When C21H14F2OS in P2_1, No. 4 is calculated with r2SCAN+rVV10, the hole mass (at 2° from c) is 2.8 m_e, the hole mass (along b) is 4.6 m_e and the hole mass (at 2° from the normal to the bc plane) is 38 m_e.
When CaBaSi in P4/nmm, No. 129 is calculated with r2SCAN, the distance to the next valence band is 0.00 eV.